r2SCAN gives tetragonal CsLaRh₄Ge₄ (cesium lanthanum rhodium germanide) [#129] a volume of 22.0 Å³/atom.
band alignment in G0W0 (on r2SCAN's bands) gives the (102) surface plane of tetragonal BeGa₂Te₄ (beryllium gallium telluride) [#82] (against: TiO2) a barrier for holes from rutile TiO2 by G0W0 of -2.02 eV and a limiting barrier from rutile TiO2 by G0W0 of -2.02 eV.
r2SCAN predicts that Ni17Ag6Ge3 [P-1] has an energy of formation of 0.00 eV/atom.
VASP (PBEsol) predicts that tantalum-doped WS₂ with a dopant concentration of 10^20.6 cm⁻³, annealed at 425 °C after growth at 1100 °C, an anion share of 0.3 and a hydrogen partial pressure of 10^−3.5 bar (remark: hydrogen from H2 or its compound with the anion, whichever gives it the lower chemical potential; an upper limit) has a log10 of the compensating charge per cm³ of 12.
HSE06 predicts that PbInF7 [P-1] has a calculated least direct gap of 3.92 eV.
PBEsol gives 2.5 µm of AlGa3P4, doped to 8e15 cm⁻³ an energy above the binaries of 3.1 meV per atom.
r2SCAN+rVV10 predicts that gallium antimonide has an energy of formation of -0.21 eV/atom. Experimentally, it has a formation enthalpy of -41.8 kJ/mol, or -0.217 eV/atom (298 K).
HSE06+D3 gives orthorhombic RbGeON [#29] (treated as non-magnetic) a volume of 15.7 Å³/atom.
VASP (PBE+U) gives Ag(100)|NiO|NiO|MnO a work function of 2.88 eV, an ordering energy of 56.0 meV and a work of separation of 0.461 J/m².
PBE predicts that cubic AcSe (actinium selenide) [#225] has an energy of formation of -1.87 eV/atom.
HSE06 defect energies in mass action predicts that 4H-SiC, doped with 10^17.3 cm⁻³ Al, grown at 1600 °C with anion share 1 has a log10 of the holes per cm³ of 16.58 and a supersaturation of -1.45 eV.
r2SCAN gives trigonal rubidium hexafluorohafnate [#164] an energy of formation of -3.72 eV/atom.
r2SCAN+rVV10 predicts that monoclinic TiInSeBr₅ [#10] has a net moment of 0.00 μB/atom.
spin-polarised PBEsol predicts that the Os/Co₂/Re₁/Ag₁ stack under −0.8% strain has a work function of 4.87 eV and a cap's work of separation of 6.63 J/m².
r2SCAN+rVV10 gives Ba3RhO [Pnma] a density of 6.35 g/cm³, a cohesive energy of 4.31 eV/atom and a states at Fermi level of 0.498 per eV per atom.
Our DFT code (LDA) predicts that Cd in Cu at 490 °C and −0.8 GPa (remark: positive pressure is hydrostatic tension) has a solute-vacancy binding energy of 0.255 eV, an exchange barrier of 0.495 eV, a solute's relaxation volume of 8.04 Å³ and a log10 of the solute's D in cm²/s of -15.29.
r2SCAN+rVV10 gives the hexagonal CuBiTeSe (101̄0) surface [#186] a surface energy of 0.41 J/m2.
r2SCAN+rVV10 gives TlSi3As3 [Pbam] an energy of formation of -0.10 eV/atom.
r2SCAN predicts that Rb2Li2SiO4 [P-1] has a density of 3.40 g/cm³ and a cohesive energy of 4.63 eV/atom.
r2SCAN gives orthorhombic Pr₃PtP₂ (praseodymium platinum phosphide) [#63] an energy of formation of -1.56 eV/atom.
HSE (33% exact exchange) with charged-cell correction predicts that GaP, doped with 10^19.6 cm⁻³ Be, grown at 1000 °C with anion share 0.69 has an acceptor level of 0.0392 eV.
VASP (PBEsol) gives GaSb doped to 10^19 cm⁻³ with zinc and grown at 650 °C with the anion chemical potential a fraction 0.3 of the way from the anion-poor to the anion-rich limit a log10 of the holes per cm³ of 19.63, an acceptor level of 0.0105 eV, a log10 of the compensating charge per cm³ of 14.98 and a supersaturation of -0.644 eV.
the study of adsorption in HSE06+D4 (starting from r2SCAN+rVV10's structures) gives the tetragonal Th₃O₄Se₂ (001) surface [#139] an adsorption energy of CO by HSE06+D4 of -0.65 eV.
r2SCAN+rVV10 gives tetragonal ZnBa₄O₂N₂ [#139] a volume of 21.6 Å³/atom.